Calculated properties

We ran r2SCAN + spin-orbit coupling on Na2Al2SnO6 in P-31m and found that its bandgap (r2SCAN, SOC included) is 4.60 eV.